mTASK gives RbCsSc2Te4 (space group P-6m2) a harmonic average of the effective mass of holes over crystal directions of 0.427 m_0.
DSH gives Al2Se3 (space group Imm2) a calculated band gap of 2.96 eV. When Al2Se3 (wurtzite, P63mc) is measured, the band gap is 3.1 eV (298 K).
DFT (r2SCAN) gives Ca2Zn3STe4 (space group R3m) (remark: without LO-TO splitting) a highest-frequency Γ mode without LO–TO splitting of 297 cm⁻¹.
mTASK predicts that Sn2CaS3 (space group I4/mmm, #139) has a reflectance R at λ = 589 nm of 38.89 %, a refractive index n (λ = 589 nm) of 3.979, a k at 589 nm of 1.119, a refractive index n (λ = 193 nm) of 1.314 and a k at 193 nm of 1.599.